Calculated properties

We ran DFT-r2SCAN on Co2HfSi2 in Fmmm and found that its lattice constant a is 5.232 Å, its lattice constant b is 5.233 Å, its lattice constant c is 9.547 Å, its density is 8.959 g/cm³, its mean distance to the nearest neighbour is 2.347 Å and its mean distance from Hf to its 16 nearest neighbours is 2.941 Å. We ran DFT-r2SCAN on HfPdGe in P-6m2 and found that its lattice constant a is 4.352 Å, its lattice constant c is 3.072 Å, its density is 11.78 g/cm³ and its mean distance to the nearest neighbour is 2.657 Å. When MgZrN2 in R-3m (under an applied pressure of 5 GPa) is calculated with DFT-r2SCAN, the lattice constant a is 3.189 Å, the lattice constant c is 15.21 Å, the density is 5.339 g/cm³, the mean distance to the nearest neighbour is 2.223 Å, the shortest distance from N to its first shell of neighbours is 2.210 Å and the longest distance from N to its first shell of neighbours is 2.261 Å. We ran r²SCAN+D3(BJ) on TiMo3S2Se6 in P3m1 ((0001)-plane biaxial strain: -3%) and found that its lattice constant a is 3.206 Å, its lattice constant c is 25.84 Å, its density is 6.306 g/cm³, its mean distance to the nearest neighbour is 2.469 Å, its shortest distance from Ti to its first shell of neighbours is 2.493 Å and its longest distance from Ti to its first shell of neighbours is 2.498 Å. When Cd2Zn3S4Se in Imm2 is calculated with DFT-r2SCAN, the lattice constant a is 3.954 Å, the lattice constant b is 3.972 Å, the lattice constant c is 28.49 Å, the density is 4.664 g/cm³ and the mean distance to the nearest neighbour is 2.400 Å. We ran DFT-r2SCAN on Ti2GaC in R3m and found that its lattice constant a is 3.059 Å, its lattice constant c is 20.19 Å, its density is 5.404 g/cm³ and its mean distance to the nearest neighbour is 2.284 Å. We ran r²SCAN+D3(BJ) on Sb2SSe2 in C2/m and found that its lattice constant a is 6.894 Å, its lattice constant b is 3.978 Å, its lattice constant c is 9.793 Å, its density is 5.517 g/cm³, its mean distance to the nearest neighbour is 2.799 Å and its mean distance from Se to its 3 nearest neighbours is 2.778 Å. When CdAlAsSe in R3m ((0001)-plane biaxial strain: -2%) is calculated with DFT-r2SCAN, the lattice constant a is 4.038 Å, the lattice constant c is 21.00 Å, the density is 4.928 g/cm³, the mean distance to the nearest neighbour is 2.468 Å, the shortest distance from Se to its first shell of neighbours is 2.415 Å and the longest distance from Se to its first shell of neighbours is 2.637 Å.